First-principles data

Crystal & Space group & System & Theory & Remark & Result \\
\hline
Nb2PdAl3 & P63/mmc & Ti substituting for Nb, 1 in 12 & MS0 & - & DOS within ~0.4 eV of E$_{F}$ 0.464 states/eV per atom \\
TiMo$_{2}$Al$_{2}$ & P4/mbm & neutral missing aluminum atom, supercell of 30 atoms & r²SCAN+SOC & - & DOS within ~0.4 eV of E$_{F}$ 0.425 states/eV per atom \\
Y$_{3}$CoAl$_{3}$Si$_{2}$ & P31m & - & DFT-PBEsol & - & DOS within ~0.4 eV of E$_{F}$ 0.358 states/eV per atom \\
CaSn$_{2}$BiSb & P2$_{1}$/m & - & DFT-r2SCAN & - & DOS within ~0.4 eV of E$_{F}$ 0.401 states/eV per atom \\
Y2Pt3CuGa4 & P-4m2 & neutral Pt-on-Ga antisite (site 3 of 3), 30-atom cell & BEEF-vdW & - & DOS within ~0.4 eV of E$_{F}$ 0.530 states/eV per atom \\
Ga$_{3}$Bi & P4mm & germanium substituting for gallium (next to 4 Bi and 4 Ga), on 1 of 24 sublattice sites & DFT-r2SCAN & doubtful: it relaxed to a cell whose proportions differ from the given one's by over 8% & DOS within ~0.4 eV of E$_{F}$ 0.421 states/eV per atom \\
Mg$_{2}$La$_{4}$HgSn & Pmmm & - & OFR2 & doubtful: the cell isn't fully relaxed & DOS within ~0.4 eV of E$_{F}$ 0.952 states/eV per atom \\
VMo7 & R-3m & - & r²SCAN+SOC & - & DOS within ~0.4 eV of E$_{F}$ 0.523 states/eV per atom \\
Y$_{3}$NbFe$_{8}$ & Cm & - & r²SCAN+rVV10 & - & DOS within ~0.4 eV of E$_{F}$ 0.574 states/eV per atom; near-E$_{F}$ spin polarization -27.87 %; largest atomic spin magnetic moment 2.563 Bohr magnetons \\
W$_{2}$C$_{3}$ & Imm2 & - & revTPSS & - & DOS within ~0.4 eV of E$_{F}$ 0.359 states/eV per atom \\
Ba$_{3}$Sr$_{2}$Al$_{5}$Sn & P-6m2 & mercury substituting for aluminum (4-fold site), on 1 of 20 sublattice sites & HSE03 & - & DOS within ~0.4 eV of E$_{F}$ 0.368 states/eV per atom \\
GaBSb2 & R3m & - & DFT (LDA) & - & DOS within ~0.4 eV of E$_{F}$ 0.096 states/eV per atom \\
La$_{2}$PdCu$_{3}$Al$_{4}$ & P-4m2 & tin substituting for aluminum (site 1 of 3), on 1 of 16 sublattice sites & r²SCAN+SOC & - & DOS within ~0.4 eV of E$_{F}$ 0.593 states/eV per atom \\
Ca$_{4}$Ag$_{2}$CN & Amm2 & - & r²SCAN+rVV10 & - & DOS within ~0.4 eV of E$_{F}$ 0.362 states/eV per atom \\
ordered PtSe$_{1.8}$Te$_{0.2}$ & P1 & neutral platinum-on-selenium antisite defect (site 7 of 9), supercell of 30 atoms & r²SCAN+rVV10 & - & DOS within ~0.4 eV of E$_{F}$ 0.193 states/eV per atom \\
AgCuAl6 & Fm-3m & - & DFT-r2SCAN & doubtful & DOS within ~0.4 eV of E$_{F}$ 0.370 states/eV per atom \\
TiW$_{2}$Al$_{5}$ & P4/mmm & - & DFT-r2SCAN & - & DOS within ~0.4 eV of E$_{F}$ 0.562 states/eV per atom \\
Sc3As2Se & C2/m & - & DFT-r2SCAN & - & DOS within ~0.4 eV of E$_{F}$ 0.314 states/eV per atom \\
La$_{4}$Zn$_{4}$Si$_{3}$Ge & C2 & - & DFT-PBEsol & - & DOS within ~0.4 eV of E$_{F}$ 0.552 states/eV per atom; G$_{Hill}$ 58.20 GPa; E$_{VRH}$ 141.1 GPa; largest normal-mode wavenumber at the simulation cell's Brillouin-zone center 400.1 cm-1; formation energy referenced to the I-4m2 phases of LaZnSi and LaZnGe 0.508 meV atom⁻¹; polycrystalline Poisson's ratio ν (Hill average) 0.212 \\
UNi$_{4}$Zn & F-43m & gallium substituting for zinc, on 1 of 4 sublattice sites & DFT-r2SCAN & - & DOS within ~0.4 eV of E$_{F}$ 1.330 states/eV per atom \\
Nb$_{3}$Ru$_{4}$In & R-3m & copper substituting for ruthenium (next to 1 In, 7 Nb and 6 Ru), on 1 of 16 sublattice sites & DFT-PBEsol & - & DOS within ~0.4 eV of E$_{F}$ 0.786 states/eV per atom \\
Ca$_{2}$Pt$_{3}$NiGe$_{4}$ & P-4m2 & - & v2-sregTM & - & DOS within ~0.4 eV of E$_{F}$ 0.499 states/eV per atom \\
Sr$_{2}$Pt$_{4}$Si$_{3}$ & C2 & neutral silicon-on-platinum antisite defect (3-fold site), supercell of 36 atoms & HISS & - & DOS within ~0.4 eV of E$_{F}$ 0.383 states/eV per atom \\
Ca2Cu4Si3P & P4mm & neutral Cu vacancy (next to 2 P and 2 Si), 30-atom cell & WC & - & DOS within ~0.4 eV of E$_{F}$ 0.283 states/eV per atom \\